Computed values

MACE-MPA-0 (machine-learned potential) predicts that a neutral O self-interstitial in LaYTa2O8 (P2, monoclinic) (supercell size: 24 atoms, reference: pure elements) has a formation energy of 1.3 eV.
r²SCAN+rVV10 predicts that Bi2Te3 (R-3m) has a harmonic mean of the directional hole effective masses of 0.157 mₑ. In the lab, Bi2Te3 (R-3m) shows a hole mass of 0.2 m_e (300 K).
PBE gives TaNb3(110) (Fm-3m, cubic) (4.6-Å-thick slab) (remark: doubtful: it includes the strain energy of another functional's geometry) a surface energy of 2.2 J/m².
MACE-MPA-0 (machine-learned potential) gives KIn4(100) (I4/mmm, tetragonal) (4.9-Å-thick slab) a surface energy of 0.4 J/m².